First-principles data

rhombohedral YNiAuZn (R3m, #160), keeping the YNiCuZn lattice by DFT (LDA) → density of states N(E) averaged over approximately EF ± 0.2 eV 0.526 states/eV per atom, Fermi-surface average of vF 5.392 10⁵ m/s